Computed values

Q: What does DFT-PBEsol give for orthorhombic ZnSiPSb (space group I2₁2₁2₁)?
A: The hole conductivity effective mass (directional harmonic mean) is 0.160 mₑ, the G_VRH is 39.92 GPa, the modulus of elasticity (Hill average) is 100.7 GPa, the highest Γ-point phonon frequency of the simulation cell is 422.0 1/cm, the νH is 0.261 and the polycrystalline longitudinal sound velocity is 5.224 km s⁻¹.

Q: What does DFT-PBEsol give for tetragonal ordered W₀.₅Mo₀.₅Si (space group P4mm) (remark: without LO-TO splitting)?
A: The ω_max(Γ) is 382 1/cm.

Q: What does DFT-HSE06 give for Ta2Mo2CN3 (space group Pmm2)?
A: The calculated energy gap is 0.00 eV.

Q: What does optB88-vdW give for Ag2B (space group Pnnm)?
A: The cell volume per atom is 15.4 Å³/atom.

Task: estimate the DFT-HSE06 result for tetragonal calcium gold zinc silicide (CaAuZn₂Si) (space group I4mm) ([100] axis strained uniaxially by -1.2%).
Answer: lowest q = 0 optical phonon frequency ν_opt (minus sign if imaginary) 90.42 1/cm

Task: estimate the SevenNet-0 (machine-learned potential) result for cubic LuPd₄In intermetallic (space group F4̄3m).
Answer: lowest q = 0 optical phonon frequency ν_opt (minus sign if imaginary) -53.36 1/cm

Task: estimate the DFT-r2SCAN result for Pb5S4Te (space group C2/m).
Answer: cell volume per atom 28.2 Å³/atom

Q: What does DFT-r2SCAN give for trigonal Al₃As₂Sb (space group P3m1)?
A: The lowest q = 0 optical phonon frequency ν_opt (minus sign if imaginary) is 39.84 1/cm, the κl,avg (300 K) is 35.18 W m⁻¹ K⁻¹, the lattice contribution to the thermal conductivity normal to the c axis at 300 K is 43.08 W m⁻¹ K⁻¹ and the directionally averaged lattice thermal conductivity at 300 K without isotope scattering is 35.57 W m⁻¹ K⁻¹.

Task: estimate the MACE-MPA-0 (machine-learned potential) result for tetragonal TaVTi₄Ga₂ intermetallic (space group I4/mmm) (remark: doubtful: it relaxed to a cell whose proportions differ from the given one's by over 8%).
Answer: single-crystal elastic constant C44 88.60 GPa, νH 0.308, polycrystalline longitudinal sound velocity 5.269 km s⁻¹, speed of sound (shear waves, polycrystal) 2.774 km s⁻¹ and elastic Debye temperature θD 367.5 K

Q: What does MACE-MPA-0 (machine-learned potential) give for W2Al (space group I4/mmm) (on the lattice of V2Al)?
A: The lowest q = 0 optical phonon frequency ν_opt (minus sign if imaginary) is 160.6 1/cm.

Q: What does rVV10 give for monoclinic GeO (space group P2₁/m)?
A: The highest Γ-point phonon frequency of the simulation cell is 458.8 1/cm.

Task: estimate the rSCAN result for zinc-blende AlP (space group F4̄3m).
Answer: calculated energy gap 1.92 eV
Experimentally, it has a band gap of 2.45 eV (300 K).

Q: What does PET-OMAD-S (machine-learned potential) give for monoclinic Sr₂PtTeO₆ (space group C2/m)?
A: The G_VRH is 49.40 GPa, the modulus of elasticity (Hill average) is 130.1 GPa, the νH is 0.316, the polycrystalline longitudinal sound velocity is 5.117 km s⁻¹, the speed of sound (shear waves, polycrystal) is 2.652 km s⁻¹ and the elastic Debye temperature θD is 366.3 K.

Task: estimate the vdW-DF2 result for rhombohedral lutetium scandium indium nitride (Lu₂Sc₂InN₅) (space group R3m).
Answer: heat of formation -1.44 eV/atom

Task: estimate the DFT-r2SCAN result for orthorhombic HfTaZn intermetallic (space group Fmmm).
Answer: density of states within about 0.2 eV of the Fermi energy 0.799 states/eV per atom, polarization-averaged intraband plasma energy 3.699 eV and orientation-averaged ρλ product 13.44 10⁻¹⁶ Ω m²

Task: estimate the DFT-r2SCAN result for trigonal Mn₂SiMoC₄ (space group P3m1).
Answer: heat of formation 0.23 eV/atom